First-principles data

| formula | symmetry | system | method | remark | result |
|---|---|---|---|---|---|
| reaction Mo((CH3)3CN)2(N(CH3)2)* → Mo((CH3)3CN)2* + N(CH3)2* on Mo(111) | - | - | r2SCAN+rVV10//rev-vdW-DF2 | the same calculation in rev-vdW-DF2 missed its lab check | activation barrier relative to the adsorbed reactant 0.09 eV |
| ScGe | #63 | after r2SCAN structural relaxation, unit cell with c < a < b | r2SCAN with spin–orbit coupling | - | ρλ along the a axis at constant λ 50.3 ×10⁻¹⁶ Ω m²; product of bulk resistivity and electron mean free path for current along b, with constant mean free path 29.4 ×10⁻¹⁶ Ω m²; ρ₀λ product along c (constant mean free path approximation) 7.41 ×10⁻¹⁶ Ω m²; ρ$_{0λ}$ from the directionally averaged conductivity in the constant-mean-free-path approximation 15.9 ×10⁻¹⁶ Ω m² |
| gas-phase dissociative ionization e⁻ + AlMe2(NiPr2) → AlMe(NiPr2)⁺ + CH3 + 2 e⁻ | - | - | r2SCAN-D4//ωB97X-D3(BJ) | not checked against measurements | thermochemical threshold at 0 K 8.83 eV |
| first transition state for Si-O bond breaking in aqueous etching of SiO$_2$ (cluster model Si(OH)$_3$-OSi(OH)$_3$, H2O attack assisted by H$_3$PO$_4$) | - | 3 further explicit waters, etchant at 1 mol/L, associative path; at this point: Si-O forms | ωB97M-V/SMD//B3LYP-D4 | - | WBI of the Si–O bond to the leaving group 0.70; IAO partial charge of the central Si 1.91 e; IAO-derived partial atomic charge on the O being displaced -1.02 e; WBI of the forming Si–O bond 0.22 |
| process FeS(g) + e⁻ → Fe(g) + S⁺(g) + 2e⁻ | - | - | CCSD(T)//ωB97X-D3(BJ) | not checked against measurements | thermochemical threshold at 0 K 13.30 eV |
| the gas-phase dissociative ionization e⁻ + TiCl(OMe) → TiCl⁺ + OCH3 + 2 e⁻ | - | - | CCSD(T)//ωB97X-D3(BJ) | not checked against measurements | thermochemical threshold at 0 K 12.11 eV |
| NbSi2 | P6222 | Nb vacancy | RPBE + dilute-defect thermodynamics with r2SCAN vibrations | the same calculation in r2SCAN missed its lab check on diffusion in compounds | log10 of the equilibrium defect concentration per lattice site at 400 °C in the stoichiometric crystal -16.0; log10 of the equilibrium defect site fraction (per lattice site) at 400 °C, 0.2 at.% Nb excess -29.2; log10 of the equilibrium defect site fraction (per lattice site) at 400 °C, 0.2 at.% Si excess -3.6 |
| ZrSiO4 | I41/amd | interstitial H next to interstitial H, in its lowest form at each charge | DD-r2SCAN | not checked against measurements | defect relaxation volume for q = 0 3.4 Å^3; biaxial strain coefficient of the formation energy, (001) plane, tensile strain positive, charge state q = 0 -113 meV/%; dE_f/dε (uniaxial stress ∥ [100], tensile ε > 0, q = 0) -54 meV/% |